At the PBEsol level, the neutral Te self-interstitial in AlTe2Zr6 (P31m) (pure-element reservoirs, 27-atom supercell) shows a formation energy E_f of 2.85 eV.
At the PBEsol level, a neutral Lu-on-Sr antisite in BiLuO6Sr2 (C2/m) (pure-element reservoirs, 30-atom supercell) shows a formation energy E_f of -1.09 eV.
According to SevenNet-0 (machine-learned potential), neutral F in an interstitial position in GaGeNaO4 (I-4) (pure-element reservoirs, 35-atom supercell) has a formation energy E_f of -0.64 eV.
At the r2SCAN level, a neutral Pd-on-Ga antisite in Ba2RhPdGa (P4/nmm) (30-atom cell, from the pure elements) shows a formation energy E_f of 1.62 eV.
According to HSE06, a neutral Ru-on-Al antisite (14-fold site) in Al3Rh2Ru (P4/mmm) (pure-element reservoirs, 24-atom supercell) (remark: doubtful: it includes the strain energy of another functional's geometry) has a formation energy E_f of 3.52 eV.
According to PBEsol, the neutral Zn self-interstitial in Ba2SrZn (P4/mmm) (pure-element reservoirs, 32-atom supercell) has a formation energy E_f of 0.03 eV.
According to optPBE-vdW, a neutral Rh interstitial in BaRh2Zn2 (I4/mmm) (25-atom cell, from the pure elements) (remark: doubtful: it includes the strain energy of another functional's geometry) has a formation energy E_f of 1.76 eV.
According to rev-vdW-DF2, a neutral Si-on-Mo antisite in C3MoSi2 (P6_3mc) (pure-element reservoirs, 48-atom supercell) (remark: doubtful: it includes the strain energy of another functional's geometry) has a formation energy E_f of -0.41 eV.
According to PBEsol, neutral He in an interstitial position in As2HgSn (I-42d) (pure-element reservoirs, 32-atom supercell) has a formation energy E_f of 0.56 eV.
At the r2SCAN level, a neutral O vacancy (site 6 of 6) in Ti3VO6 (Pm) (30-atom cell, from the pure elements) (remark: doubtful: it includes the strain energy of another functional's geometry) shows a formation energy E_f of 5.91 eV.
According to r2SCAN+D3(BJ), a neutral In vacancy (site 4 of 5) in Ga3In5S3Se5 (P3m1) (pure-element reservoirs, 48-atom supercell) has a formation energy E_f of 3.92 eV.
According to PBEsol, a neutral Ga vacancy (site 2 of 4) in Al2AsGa4P5 (P3m1) (pure-element reservoirs, 36-atom supercell) (remark: doubtful) has a formation energy E_f of 4.30 eV.
According to r2SCAN, a neutral Zr vacancy in In3Se8TiZr3 (R-3m) (pure-element reservoirs, 30-atom supercell) (remark: doubtful: it includes the strain energy of another functional's geometry) has a formation energy E_f of 1.93 eV.
According to N12, neutral H in an interstitial position in F6LiRbSn (P312) (pure-element reservoirs, 27-atom supercell) (remark: doubtful: it includes the strain energy of another functional's geometry) has a formation energy E_f of 1.60 eV.
At the r2SCAN level, a neutral Al-on-Ti antisite in Al6CrTi (P4/mmm) (pure-element reservoirs, 32-atom supercell) (remark: doubtful: it includes the strain energy of another functional's geometry) shows a formation energy E_f of 2.72 eV.
According to r2SCAN, the neutral Ta self-interstitial in Ba2NaO9Ta3 (P-3m1) (pure-element reservoirs, 30-atom supercell) has a formation energy E_f of 6.88 eV.
According to MS1, a neutral Zn-on-Rh antisite in RhTaZn2 (P4mm) (pure-element reservoirs, 32-atom supercell) (remark: doubtful: it includes the strain energy of another functional's geometry) has a formation energy E_f of 1.47 eV.
At the r2SCAN level, a neutral Si vacancy (next to 3 Co and 1 Ni) in CoHfNiSi3 (R3m) (pure-element reservoirs, 24-atom supercell) shows a formation energy E_f of 1.80 eV.
According to BEEF-vdW, a neutral Ge vacancy in CuGe (P6_3/mmc) (32-atom cell, Ge-rich growth conditions) (remark: doubtful: it includes the strain energy of another functional's geometry) has a formation energy E_f of 0.60 eV.
At the optB88-vdW level, a neutral Ru vacancy (site 2 of 3) in IrRu7Si8 (Fmmm) (pure-element reservoirs, 32-atom supercell) (remark: doubtful: it includes the strain energy of another functional's geometry) shows a formation energy E_f of 1.05 eV.
According to PET-OMat-S+D3(BJ) (machine-learned potential), a neutral Sr vacancy in Ba6Sr2Pd (Fm-3m) (36-atom cell, from the pure elements) has a formation energy E_f of 0.73 eV.
At the PBEsol level, a neutral Pt-on-Se antisite (site 2 of 3) in a sheet of PtSe6Ta2 (pure-element reservoirs, 27-atom supercell) shows a formation energy E_f of 1.96 eV.
According to mBEEF, a neutral Ta-on-Hf antisite in HfSSe3Ta (P3m1) (pure-element reservoirs, 24-atom supercell) (remark: doubtful: it includes the strain energy of another functional's geometry) has a formation energy E_f of 1.94 eV.
According to HSE06+D3(BJ), a neutral S-on-Se antisite (site 4 of 7) in Pt2SSe7Ti2 (P3m1) (pure-element reservoirs, 36-atom supercell) (remark: doubtful: it includes the strain energy of another functional's geometry) has a formation energy E_f of -0.09 eV.
According to r2SCAN+D4, a neutral S vacancy (site 2 of 2) in Cd4S3Se (P-4m2) (pure-element reservoirs, 32-atom supercell) has a formation energy E_f of 3.23 eV.
According to PET-OMat-S (machine-learned potential), the neutral Ge self-interstitial in C3Ge2Si3 (Amm2) (pure-element reservoirs, 32-atom supercell) has a formation energy E_f of 3.97 eV.
At the PET-OMat-S (machine-learned potential) level, a neutral Ni vacancy (site 3 of 3) in FeMn3Ni6Pt2 (Pmm2) (pure-element reservoirs, 24-atom supercell) shows a formation energy E_f of 1.73 eV.
At the r2SCAN+SOC level, a neutral Zn vacancy (8-fold site) in Ca2Pt4SnZn3 (P-4m2) (pure-element reservoirs, 30-atom supercell) (remark: doubtful: it includes the strain energy of another functional's geometry) shows a formation energy E_f of 1.24 eV.
According to PET-OMAD-S (machine-learned potential), a neutral Pd-on-Bi antisite in SrPd4Bi2 (I4/mcm) (28-atom cell, from the pure elements) has a formation energy E_f of 1.15 eV.
At the PET-MAD-S 1.6 (machine-learned potential) level, neutral H in an interstitial position in AgBa2In4Zn3 (P-4m2) (pure-element reservoirs, 30-atom supercell) shows a formation energy E_f of -0.01 eV.
According to r2SCAN, a neutral Te vacancy in lanthanum copper oxytelluride (LaCuOTe) (P4/nmm) (pure-element reservoirs, 32-atom supercell) has a formation energy E_f of 2.61 eV.
According to r2SCAN, a neutral F vacancy (site 2 of 2) in BaF6KV (P3m1) (pure-element reservoirs, 27-atom supercell) has a formation energy E_f of 5.54 eV.